{"compound": "ScNi2B2", "space_group": "#15", "method": "MACE-MPA-0 (machine-learned potential)", "remark": "without LO-TO splitting", "highest-frequency Γ mode without LO–TO splitting [cm-1]": 780}
{"compound": "Ag3Sb", "space_group": "#59", "system": "(010) in-plane biaxial strain of +0.75%", "method": "DFT (r2SCAN)", "remark": "without LO-TO splitting", "highest-frequency Γ mode without LO–TO splitting [cm-1]": 136}
{"compound": "Ta2Ti2CN", "space_group": "#44", "method": "PET-OMat-S (machine-learned potential)", "remark": "without LO-TO splitting", "highest-frequency Γ mode without LO–TO splitting [cm-1]": 673}
{"compound": "TaWRu4Rh2", "space_group": "#12", "method": "PET-MAD-S 1.6 (machine-learned potential)", "remark": "without LO-TO splitting", "highest-frequency Γ mode without LO–TO splitting [cm-1]": 266}
{"compound": "LiSrAs", "space_group": "P4/nmm", "method": "DFT (r2SCAN)", "remark": "without LO-TO splitting", "highest-frequency Γ mode without LO–TO splitting [cm-1]": 391}
{"compound": "B7N2P4As", "space_group": "R3m", "method": "PET-OMat-S (machine-learned potential)", "remark": "without LO-TO splitting", "highest-frequency Γ mode without LO–TO splitting [cm-1]": 964}
{"compound": "Zr3S5Se", "space_group": "#146", "method": "r²SCAN+rVV10", "remark": "without LO-TO splitting", "highest-frequency Γ mode without LO–TO splitting [cm-1]": 323}
{"compound": "KPt2Se3", "space_group": "#166", "system": "in the unit cell of RbPt2Se3", "method": "DFT (r2SCAN)", "remark": "without LO-TO splitting", "highest-frequency Γ mode without LO–TO splitting [cm-1]": 223}
{"compound": "Ca6ZrSe8", "space_group": "#225", "system": "(001) in-plane biaxial strain of -0.75%", "method": "hybrid DFT (HSE06)", "remark": "without LO-TO splitting", "highest-frequency Γ mode without LO–TO splitting [cm-1]": 266}
{"compound": "CdHgZn2S4", "space_group": "#121", "system": "in the unit cell of MgHgZn2S4", "method": "r²SCAN+D3(BJ)", "remark": "without LO-TO splitting", "highest-frequency Γ mode without LO–TO splitting [cm-1]": 333}
{"compound": "LuAgO", "space_group": "#129", "method": "DFT (r2SCAN)", "remark": "without LO-TO splitting", "highest-frequency Γ mode without LO–TO splitting [cm-1]": 574}
{"compound": "Bi4Te4SeS", "space_group": "#10", "method": "rVV10", "remark": "without LO-TO splitting", "highest-frequency Γ mode without LO–TO splitting [cm-1]": 168}
{"compound": "Al3PAs2", "space_group": "#44", "method": "PET-OMat-S (machine-learned potential)", "remark": "without LO-TO splitting", "highest-frequency Γ mode without LO–TO splitting [cm-1]": 409}
{"compound": "ZrIrCoAl", "space_group": "#216", "method": "hybrid DFT (HSE06)", "remark": "without LO-TO splitting", "highest-frequency Γ mode without LO–TO splitting [cm-1]": 280}
{"compound": "YPd3P", "space_group": "#107", "method": "hybrid DFT (HSE06)", "remark": "without LO-TO splitting", "highest-frequency Γ mode without LO–TO splitting [cm-1]": 401}
{"compound": "Cu2CaSnSe3S", "space_group": "#8", "method": "PET-OMat-S (machine-learned potential)", "remark": "without LO-TO splitting", "highest-frequency Γ mode without LO–TO splitting [cm-1]": 307}
{"compound": "NbRh2Hg", "space_group": "I4/mmm", "system": "-2% biaxial strain in the (001) plane", "method": "DFT (PBEsol)", "remark": "without LO-TO splitting", "highest-frequency Γ mode without LO–TO splitting [cm-1]": 206}
{"compound": "RbCaAuS2", "space_group": "Cmme", "method": "DFT (r2SCAN)", "remark": "without LO-TO splitting", "highest-frequency Γ mode without LO–TO splitting [cm-1]": 348}
{"compound": "PtCl3I", "space_group": "#12", "method": "r²SCAN+D3(BJ)", "remark": "without LO-TO splitting", "highest-frequency Γ mode without LO–TO splitting [cm-1]": 332}
{"compound": "AgAuCuZn", "space_group": "#47", "method": "DFT (PBEsol)", "remark": "without LO-TO splitting", "highest-frequency Γ mode without LO–TO splitting [cm-1]": 193}
{"compound": "IrCu2", "space_group": "#71", "method": "DFT (PBEsol)", "remark": "without LO-TO splitting", "highest-frequency Γ mode without LO–TO splitting [cm-1]": 217}
{"compound": "CaPdAu6", "space_group": "#139", "method": "PET-MAD-S 1.6 (machine-learned potential)", "remark": "without LO-TO splitting", "highest-frequency Γ mode without LO–TO splitting [cm-1]": 242}
{"compound": "SrHOBr", "space_group": "#186", "method": "vdW-DF2", "remark": "without LO-TO splitting", "highest-frequency Γ mode without LO–TO splitting [cm-1]": 3459}
{"compound": "Zn2Mg2SeTe3", "space_group": "#160", "system": "+2% [11-20] uniaxial strain, lateral dimensions fixed", "method": "DFT (PBEsol)", "remark": "without LO-TO splitting", "highest-frequency Γ mode without LO–TO splitting [cm-1]": 281}